First-principles data

1. Ag1 Li1 S3 Si1 (space group No. 20): r2SCAN net magnetic moment 0.0 μB/atom
2. Fe1 La1 Mg1 O6 Sr1 (space group No. 8): r2SCAN+rVV10 net magnetic moment 0.0 μB/atom
3. lanthanum copper zirconium oxide La7Cu16ZrO32 (space group No. 1): r2SCAN+U (remark: the magnetic order is undecided) largest atomic moment 0.64 μB, magnetisation 0.16 T, lead of parallel spins over the best other order 1 meV per magnetic atom
4. HfNi2Cd3 (space group Fd-3m): r2SCAN bulk modulus 107 GPa